Relaxed structures from a DFT study of the gas-phase insertion RhCl(CO)2 + GeH2 → Rh(GeH2Cl)(CO)2

They can include metastable forms and fragments. Learned potentials proposed many of the starting structures.

A free molecule (2 C, 1 Cl, 1 Ge, 2 H, 2 O and 1 Rh atoms, singlet), relaxed in ωB97X-D3(BJ):
9
pbc="F F F"
Rh 0.332 -0.359 -0.171
C -0.758 -0.564 -1.635
O -1.449 -0.678 -2.539
C 1.656 -1.683 -0.689
O 2.431 -2.457 -0.989
Cl 1.12 0.521 1.955
Ge -0.829 1.312 1.03
H -1.892 1.076 2.119
H -0.61 2.831 0.919

An intermediate (2 C, 1 Cl, 1 Ge, 2 H, 2 O and 1 Rh atoms, singlet), relaxed in ωB97X-D3(BJ):
9
pbc="F F F"
Rh 0.051 -0.289 0.066
C -0.694 -1.822 -0.784
O -1.138 -2.742 -1.28
C 1.54 -0.259 -1.033
O 2.464 -0.221 -1.698
Cl -1.729 -0.021 1.612
Ge -0.374 1.895 1.793
H -0.989 2.48 0.447
H 0.869 0.979 0.877
